Calculated properties

Task: estimate the r2SCAN0 result for Cs2KYBr6 (#225).
Answer: heat of formation -2.2 eV per atom

Q: What does r2SCAN give for YPdSi (#62)?
A: The heat of formation is -1.0 eV per atom.

Q: What does r2SCAN give for ordered MoMn2In0.5Al0.5 (#166)?
A: The heat of formation is 0.0 eV per atom.

Q: What does HSEsol give for LiScP2Se6 (#163)?
A: The heat of formation is -0.8 eV per atom.

In experiments on Mn2SiO4 (Pnma), the formation enthalpy is -1730.5 kJ/mol (298 K).
Task: estimate the r2SCAN+U result for manganese orthosilicate (Mn2SiO4) (#121).
Answer: heat of formation -2.5 eV per atom

Q: What does PBE give for LiPd2Tl (#225)?
A: The heat of formation is -0.4 eV per atom.

Task: estimate the PBE result for rubidium hexafluorohafnate (Rb2HfF6) (#164).
Answer: heat of formation -3.4 eV per atom

Task: estimate the PBE result for NaSrAlP2 (#14).
Answer: heat of formation -0.8 eV per atom

Task: estimate the r2SCAN result for LiY2NbO6 (P21/c).
Answer: heat of formation -3.3 eV per atom

Task: estimate the r2SCAN result for NbPtIn (#216).
Answer: heat of formation -0.6 eV per atom

Q: What does PBE give for cubic zinc hexafluorozirconate?
A: The heat of formation is -3.2 eV per atom.

Experiment gives Li2CO3 (C2/c) a formation enthalpy of -1215.9 kJ/mol (298 K).
Task: estimate the PBE0 result for zabuyelite (lithium carbonate) (#15).
Answer: heat of formation -2.0 eV per atom